Computed values

When triclinic Mg4Sn2SiGeN8 [P1] is calculated with DFT-PBEsol, the effective mass of electrons is 0.21 m_e. When monoclinic In2ScAlN4 [Cm] (uniaxial [100] strain of +1%) is calculated with DFT (r2SCAN), the effective mass of electrons is 0.21 m_e. When cubic perovskite CsCdF3 [Pm-3m] (-0.8% biaxial strain in the (001) plane) is calculated with DFT (LDA), the effective mass of electrons is 0.38 m_e. When beta-LiGaO2 is calculated with mBJ, the effective mass of electrons is 0.51 m_e.